Simulation summary

gas-phase reaction GaMe2(NiPr2) → GaMe2 + NiPr2 / PBE0-D3(BJ) (remark: not checked against measurements) / bond dissociation enthalpy at 298 K 311.4 kJ/mol / reaction entropy at 298 K and 1 bar 198 J/(mol K)
gas-phase reaction Si2H6 → SiH2(SiH3) + H / r²SCAN-D4//PBE0-D3(BJ) / bond dissociation enthalpy at 298 K 354.0 kJ/mol
the gas-phase reaction BiH2(NCO) → BiH2 + NCO / ωB97M-V//PBE0-D3(BJ) (remark: not checked against measurements) / bond dissociation enthalpy at 298 K 275.3 kJ/mol / Gibbs energy of reaction at 298 K and 1 bar 232 kJ/mol / Gibbs energy of reaction at 500 K and 1 bar 201 kJ/mol / Gibbs energy of reaction at 700 K and 1 bar 171 kJ/mol
gas-phase reaction Cu(hfac)(C2H4) → Cu(hfac) + C2H4, hfac: hexafluoroacetylacetonato / PBE0-D3(BJ) (remark: this method missed its lab check) / bond dissociation enthalpy at 298 K 167.3 kJ/mol / reaction entropy at 298 K and 1 bar 162 J/(mol K)
gas-phase reaction Fe(CO)4(NH3) → Fe(CO)3(NH3) + CO / PBE0-D3(BJ) (remark: this method missed its lab check; a ground state's spin is unsure) / bond dissociation enthalpy at 298 K 111.7 kJ/mol / reaction entropy at 298 K and 1 bar 184 J/(mol K)
gas-phase reaction Ge(iBu)4 → Ge(iBu)3 + iBu / ωB97M(2)//PBE0-D3(BJ) / bond dissociation enthalpy at 298 K 332.7 kJ/mol
the gas-phase reaction NiCl → Ni + Cl / ωB97M(2)//PBE0-D3(BJ) (remark: a ground state's spin is unsure) / bond dissociation enthalpy at 298 K 399.7 kJ/mol
the gas-phase reaction Ir(MeCp)(CO)2 → Ir(CO)2 + MeCp / PBE0-D3(BJ) (remark: not checked against measurements; spin-orbit coupling is treated only roughly) / bond dissociation enthalpy at 298 K 386.8 kJ/mol / reaction entropy at 298 K and 1 bar 186 J/(mol K)
gas-phase reaction GaH3(SMe2) → GaH3 + Me2S / r²SCAN-D4//PBE0-D3(BJ) (remark: this method missed its lab check) / bond dissociation enthalpy at 298 K 82.6 kJ/mol
gas-phase reaction SiMe3(dmp) → SiMe3 + dmp, dmp: 3-dimethylaminopropyl / r²SCAN-D4//PBE0-D3(BJ) (remark: not checked against measurements) / bond dissociation enthalpy at 298 K 338.0 kJ/mol
the gas-phase reaction InMe2(NC4H8) → InMe2 + NC4H8, NC4H8: pyrrolidino / ωB97M-V//PBE0-D3(BJ) (remark: not checked against measurements) / bond dissociation enthalpy at 298 K 257.9 kJ/mol / Gibbs energy of reaction at 298 K and 1 bar 205 kJ/mol / Gibbs energy of reaction at 500 K and 1 bar 165 kJ/mol / Gibbs energy of reaction at 700 K and 1 bar 126 kJ/mol
gas-phase reaction WCl5(SH) → WCl5 + SH / ωB97M-V//PBE0-D3(BJ) (remark: not checked against measurements; spin-orbit coupling is treated only roughly) / bond dissociation enthalpy at 298 K 113.4 kJ/mol / Gibbs energy of reaction at 298 K and 1 bar 67 kJ/mol / Gibbs energy of reaction at 500 K and 1 bar 36 kJ/mol / Gibbs energy of reaction at 700 K and 1 bar 6 kJ/mol